Q: What does r2SCAN meta-GGA give for ZrSi₂ in Cmcm, no. 63 (C49-type, c < a < b, uniaxial tensile stress along [100], other stress components zero) (remark: past the first instability in r2SCAN)?
A: The minimum Si–Si distance at maximum stress among atoms that are neighbors in the unstrained crystal is 2.41 angstrom, the largest separation of initially neighboring silicon atoms at the highest stress reached is 2.86 angstrom, the smallest zirconium–silicon separation at maximum stress between atoms that were neighbours at zero strain is 2.76 angstrom and the d_max(Zr–Si) at peak stress over pairs that are neighbors at zero strain is 3.17 angstrom.